First-principles data

| formula | case | method | Fermi contact hyperfine coupling a_iso of ¹⁷O [MHz] | ¹⁷O dipolar hyperfine coupling T (A∥ = a_iso + 2T) [MHz] | ¹⁷O NQCC [MHz] | electric field gradient asymmetry parameter | site spin magnetisation (Voronoi-cell integration) [electrons] | integrated s spin density inside the atomic PAW sphere [electrons] |
|---|---|---|---|---|---|---|---|---|
| α-Al2O3 | native O interstitial complexed with a native O interstitial (O(i)–O(i)), charge +2, spin 1, about C1 symmetry, nucleus: O with 1 O at 1.31 Å and 1 Al at 1.80 Å, part of the defect, 2.67 Å from the atom with the most spin | DFT-HSE06 | -15.6 | -32.4 | -15.1 | 0.70 | 0.345 | 0.006 |